PBEsol + non-self-consistent spin-orbit coupling on rescaled r²SCAN geometries run on cubic Ta (Im3̄m, No. 229), free-standing (111) slab, 0.67 nm thick,, 7-layer slab at 300 K, current in the [12̄1] direction (remark: not checked against measurements; functionals differ widely on its moments) finished: width-normalized ballistic conductance = 5.56 G₀/nm, specific ballistic conductance Gb/A = 0.650 ×10¹⁵ S/m², ballistic G/A as a fraction of the bulk value = 0.357, CRTA conductivity divided by the bulk value at identical τ = 0.161
r2SCAN run on amorphous gallium-zinc oxide (2:1 Ga:Zn), Ga atom (neighbours O at 1.83, 1.84 and 1.97 Å; nearest metal Zn at 2.70 Å; 1.96 Å from the defect) with the most spin in its sphere at an O vacancy (charge +1; the missing O was bonded to 3 Ga; nearest metals Ga at 1.5 Å, Ga at 2.0 Å, Ga at 2.9 Å, Zn at 3.4 Å and Ga at 3.5 Å) (remark: not checked against measurements; a learned potential made the glass; this method's Ga and In couplings were 30 to 70% too small in two measured radicals; the isotropic part lacks core polarization; this form is never the stable one in HSE06) finished: isotropic hyperfine parameter for ⁶⁹Ga = 1066 MHz, principal value of A(⁶⁹Ga) with the smallest magnitude = 1003 MHz, intermediate-magnitude principal value of the ⁶⁹Ga hyperfine tensor = 1007 MHz, gallium-69 principal hyperfine parameter A of largest magnitude = 1187 MHz
B3LYP-D4/C-PCM run on the aqueous cleavage of the W-O bond of WO2(OH)-OWO2OH (a cluster model of WO3) by OH⁻, 2 further explicit waters, etchant at 1 mol/L, hydrolysis (remark: this method missed its lab check; the metal has fewer neighbors than in many solids, so may react far more easily than its film; the metal may hold too few waters; ωB97M-V's barriers on metals are below measured ones; forms with a further bridge, which can be much lower, were left out) finished: increase in Gibbs energy at 25 °C across the pair of points setting the barrier in ωB97M-V = 29.3 kJ mol⁻¹
rev-vdW-DF2 run on isolated hafnium adatom on an unsupported 2H-MoSe₂ monolayer (remark: such values missed their lab check) finished: transition level ε(2+/1+) measured from the VBM = -0.25 eV, transition level ε(2+/1+) measured down from the CBM = 1.75 eV, ε(+2/+1) − E_vac = -5.79 eV
rev-vdW-DF2 run on Rh(cyclo[CCHCHCHCH])(CO)2 adsorbed on Si-terminated MnP-type RhSi(011) (axes b < a < c) finished: longest C–O bond in the adsorbed species = 1.18 Å
RPA@PBEsol//r²SCAN+rVV10 run on AlCl₃ adsorption complex on clean Ir(111), molecularly adsorbed at 0.98 per nm² (remark: not checked against measurements; counts from the monomer, though the vapour can be largely dimers) finished: E_slab+ads − E_slab − E_ads,free = -1.74 eV
binary-encounter-Bethe (BEB) theory on Hartree-Fock orbitals with an ωB97M-V threshold run on gaseous SiOI, name: iodooxosilicon (remark: not checked against measurements) finished: maximum total ionisation cross section by electron impact = 8.93 Å², electron energy at the peak of the ionisation cross section = 66 eV
r²SCAN+rVV10 run on the (111) surface of polar orthorhombic (Pca21) HfO2, polar axis c, bare, lowest termination found, mean of both sides, with O²⁻ added on the polarization's positive face and O²⁻ taken off on its negative one (remark: not checked against measurements) finished: surface energy = 1.69 J/m²
r2SCAN run on InGaZnO₄ with an amorphous structure, O atom (bonded to 4 In; 2.89 Å from the defect) at an O vacancy holding one H (charge +1; as H on metal; the missing O was bonded to 1 In, 1 Ga and 1 Zn; nearest metals In at 1.9 Å, Ga at 2.3 Å, Zn at 2.4 Å, In at 2.8 Å and In at 3.4 Å) (remark: such values missed their lab check; a learned potential made the glass) finished: ¹⁷O quadrupole coupling C_Q (eQV_zz/h) = 3.55 MHz, asymmetry parameter of the nuclear quadrupole interaction = 0.51
r²SCAN-D4/SMD//B3LYP-D4 run on Si–O bond cleavage in Si(OH)F₂-OSiH₃ (a cluster model of SiO₂) by HF₂⁻ in aqueous solution, no further explicit waters, etchant at 1 mol/L, associative path (remark: this method missed its lab check; with so few waters the separated reactants lie too high, so the etchant seems too reactive) finished: Gibbs free energy barrier at 25 °C (largest rise from the reactants or any preceding minimum) = 40.5 kJ mol⁻¹, log10 of the Eyring rate constant per bond (s⁻¹) at 25 °C and 1 M etchant = 5.7
r²SCAN+rVV10 run on clean C54 TiSi₂(001) surface, O atom (bonded to H and O) of intact adsorbed H2O2, surface concentration Γ = 0.64 nm⁻² (remark: the thin slab distorts; the surface is metastable, as it has a lower form; at best metastable, as a reacted form is lower) finished: d(O–H) = 0.98 Å, oxygen–oxygen bond length = 1.49 Å, vertical distance above the highest heavy atom of the adsorbate-free surface = 3.0 Å
r²SCAN+rVV10//rev-vdW-DF2 run on reaction TiBr4* + Al* → TiBr3* + AlBr* on Al-terminated γ-TiAl(110) (remark: this method puts whole depositions too far uphill; the energy of spin polarization is rev-vdW-DF2's; the slab's lower magnetic state isn't used) finished: ΔrE for separately adsorbed species = -0.61 eV
r²SCAN+rVV10 run on the 180° domain wall on (21-30) in wurtzite AlP, an IDB* with a kink every 2½ cells, whose step moves those kinks, at +3% biaxial strain across the polar axis (remark: not checked against measurements; small changes of the gap are unreliable) finished: computed energy gap (of a single domain, on the supercell's k-mesh) = 1.98 eV, computed energy gap (with the walls, on the supercell's k-mesh) = 1.92 eV, valence band maximum relative to that of a single domain = 0.07 eV, CBM relative to the single-domain CBM = 0.00 eV
harmonic transition-state theory on rev-vdW-DF2 run on the reaction Al(EtCp)I2* → Al(EtCp)I* + I* on Al/Co-terminated CoAl(110) (remark: this method missed its lab check on barriers; a bond is so stretched that an adsorbate may be little more than its pieces; the barrier may be far too high, as the path may not begin at the reactant's lowest pose) finished: log10(kf/s⁻¹) at 200 °C = 6.2, log10(kf/s⁻¹) at 300 °C = 7.3, log10(kf/s⁻¹) at 400 °C = 8.1
optB88-vdW//rev-vdW-DF2 run on MoO2Br2 adsorbed on Mo(110) precovered with 7.1 NH per nm², 1.12 nm² cell (remark: the same calculation in rev-vdW-DF2 missed its lab check on clean surfaces; the layer rearranges into a higher form than its reference, and a lower one may exist; it may split as it lands; the layer has a lower arrangement that the search missed; the search may have missed a lower arrangement of the layer) finished: ΔE_ads relative to the clean surface (positive = weaker adsorption) = 0.61 eV
PBE0-D3(BJ)//ωB97X-D3(BJ) run on the gas-phase ion-pair formation e⁻ + In(O2CH)3 → In(O2CH)2⁺ + O2CH⁻ + e⁻ (remark: not checked against measurements) finished: thermochemical threshold at 0 K = 8.07 eV
r2SCAN run on tetragonal AlCuPt₂ (P4/mmm, No. 123), r²SCAN geometry finished: ρλ along the a axis at constant λ = 23.9 ×10⁻¹⁶ Ω m², resistivity–mean free path product for transport along c, constant-λ approximation = 15.3 ×10⁻¹⁶ Ω m², resistivity scaling figure of merit ρλ (constant-λ approximation, from orientation-averaged σ) = 20.1 ×10⁻¹⁶ Ω m²
r²SCAN+rVV10 run on AbA-BaB-AbA-stacked MoS₂/WS₂/WS₂ heterotrilayer (bottom layer first), stacking notation starts at the bottom, capitals mark anions, common in-plane lattice imposed on the layers (remark: not checked against measurements) finished: Ev(Γ) vs. top-surface vacuum level = -5.435 eV, VBM weight on layer 1 from the bottom = 14 %, VBM weight on layer 2 from the bottom = 60 %, VBM weight on layer 3 from the bottom = 26 %, vacuum-aligned CBM at K (top-side vacuum reference) = -4.359 eV, CBM weight on layer 1 from the bottom = 100 %
ωB97M-V//ωB97X-D3(BJ) run on gas-phase dissociative electron attachment e⁻ + GeMeCl → GeMe⁻ + Cl (remark: not checked against measurements) finished: thermochemical threshold at 0 K = 3.46 eV
ωB97X-D3(BJ) run on gaseous SiH3(NsBu2)⁺, doublet, cation of: (di-sec-butylamino)silane (DSBAS) finished: Si–H distance (center to ligand) = 1.469 Å, d(Si–N) = 1.829 Å, smallest hydrogen–silicon–hydrogen angle = 113 degrees, ∠(H–Si–H)_max = 114 degrees, smallest hydrogen–silicon–nitrogen angle = 105 degrees, largest H–Si–N bond angle = 107 degrees
ωB97M-V/C-PCM//B3LYP-D4 run on aqueous-phase scission of the silicon–oxygen bond in Si(OSiH₃)₃-OH (a molecular model for SiO₂) by the F⁻ ion, associative attack at 1 molar etchant, with 3 more water molecules included explicitly (remark: this method missed its lab check; the change with temperature is unreliable) finished: log10 of the Eyring rate constant per bond (s⁻¹) at 80 °C and 1 M etchant = -2.8
r²SCAN+rVV10 run on amorphous SiOCN with 11% H (modelled as Si40O40N18C10H14), reaction Si-O + HF → Si-F + H-O of one molecule with one Si-O bond, at one 1.64 Å bond picked for a low product, with the attacked Si bonded to 3 O and 1 C, and the leaving O to 2 Si at an angle of 144° to the bond, in the product (remark: the glass is a bond-switching model) finished: interatomic distance from the attacked Si center to the leaving-group O = 3.37 Å, d(Si–F) between the attacked atom and the F from the molecule = 1.61 Å, F(molecule)–H(transferred) distance = 2.20 Å, distance between the leaving O and the transferred H = 0.96 Å
r²SCAN+rVV10 run on otherwise H-terminated Si(001)-(2×1) with rebonded SB steps, reaction H2S(g) → SH* + H* (dissociative adsorption) at two neighbouring rebonded atoms at a step's foot (bare Si and bare Si), slab model with a 4.73 nm² lateral cell finished: S-Si bond length of the newly formed bond in the product = 2.16 Å, H-Si bond length of the newly formed bond in the product = 1.49 Å
PBEsol run on boron-doped Al₀.₇₅Sc₀.₂₅N, hexagonal BN-like polymorph with planarity enforced, 8.33% cation-site doping, on a wurtzite-phase (0001) template at +2% epitaxial strain, single quasirandom Al₃₂Sc₁₂B₄N₄₈ supercell (remark: not checked against measurements) finished: cell length a = 3.275 Å, lattice parameter c = 4.429 Å